DFT results

surface reaction CH2CH* → C2H2* + H* on the Si-terminated MnP-type RhSi(011) surface (axes b < a < c) by r²SCAN+rVV10//rev-vdW-DF2 (remark: the same calculation in rev-vdW-DF2 missed its lab check) => E_a from the adsorbed reactant 1.10 eV
surface dissociation step H2O* + * → OH* + H* on Co/Si-terminated CoSi(100) by r²SCAN+rVV10//rev-vdW-DF2 (remark: the same calculation in rev-vdW-DF2 missed its lab check; the slab's lower magnetic state isn't used) => E_a from the adsorbed reactant 0.97 eV, transition-state energy relative to the gas-phase reactant 0.12 eV
reaction Pt(CH3)3(Cp)* → Pt(CH3)3* + (Cp)* on Si-terminated PtSi(011) (axes b < a < c) by RPBE//rev-vdW-DF2 (remark: the path may rise further; only an estimate, as no saddle converged; the reactant is unbound in this method, so this means little) => E_a from the adsorbed reactant 0.71 eV
surface dissociation step NHN* + * → N2* + H* on N/Ti-terminated TiN(100) by RPBE//rev-vdW-DF2 (remark: the saddle is mainly another motion than the bond's breaking) => E_a from the adsorbed reactant 0.45 eV
the reaction NH* → H* + N* on Al-terminated Al3Ti(110) by optB88-vdW//rev-vdW-DF2 (remark: the same calculation in rev-vdW-DF2 missed its lab check) => E_a from the adsorbed reactant 1.33 eV
decomposition of surface-bound CHCH2CH2C to surface-bound CCH2CH2C and hydrogen adatom on Ru(0001) by rev-vdW-DF2 (remark: this method missed its lab check) => E_a from the adsorbed reactant 0.11 eV
elementary step CCHCHCHCC* + * → CCHCHCHC* + C* on Rh(211) by RPBE//rev-vdW-DF2 => E_a from the adsorbed reactant 1.14 eV
CH3N(C)CH2CH2N(C)CH2* fragmentation step giving CH3N(C)CH2CH2NC* + CH2* on a CoAl(110) slab with an Al/Co mixed termination by optB88-vdW//rev-vdW-DF2 (remark: the same calculation in rev-vdW-DF2 missed its lab check) => E_a from the adsorbed reactant 0.83 eV
reaction Al(dmap)I2* → AlI2* + dmap* on Al/Ni-terminated NiAl(110), dmap: 1-dimethylamino-2-propoxide by RPBE//rev-vdW-DF2 (remark: a bond is so stretched that an adsorbate may be little more than its pieces; the barrier may be far too high, as the path may not begin at the reactant's lowest pose; DFT didn't follow the whole path; the reactant is unbound in this method, so this means little) => E_a from the adsorbed reactant 0.70 eV
the reaction CH3O* → HCHO* + H* on Al-terminated Al3Ta(110) by RPBE//rev-vdW-DF2 => E_a from the adsorbed reactant 2.13 eV
reaction W((CH3)3CN)(N(CH3)2)* → W((CH3)3CN)* + N(CH3)2* on W(110) by r²SCAN+rVV10//rev-vdW-DF2 (remark: the same calculation in rev-vdW-DF2 missed its lab check) => E_a from the adsorbed reactant 1.31 eV
reaction Sc(MeCp)2* → Sc(MeCp)* + (MeCp)* on Al/Sc-terminated Al3Sc(111) by r²SCAN+rVV10//rev-vdW-DF2 (remark: the same calculation in rev-vdW-DF2 missed its lab check; DFT didn't follow the whole path) => E_a from the adsorbed reactant 0.64 eV
the reaction CpH* → (Cp)* + H* on Si-terminated tetragonal MoSi2(112) by rev-vdW-DF2 (remark: this method missed its lab check) => E_a from the adsorbed reactant 1.19 eV, transition-state energy relative to the gas-phase reactant -0.64 eV
decomposition of surface-bound CH2C to surface-bound CHC and hydrogen adatom on Ir(211) by r²SCAN+rVV10//rev-vdW-DF2 (remark: the same calculation in rev-vdW-DF2 missed its lab check) => E_a from the adsorbed reactant 0.20 eV
elementary step Si2Cl6* → 2 SiCl3* on TiSi(210) with Si termination (indexed with b < c < a) by RPBE//rev-vdW-DF2 (remark: DFT didn't follow the whole path; the reactant is unbound in this method, so this means little) => E_a from the adsorbed reactant 0.71 eV
the reaction BCl* → B* + Cl* on Mo(321) by rev-vdW-DF2 (remark: this method missed its lab check) => E_a from the adsorbed reactant 0.02 eV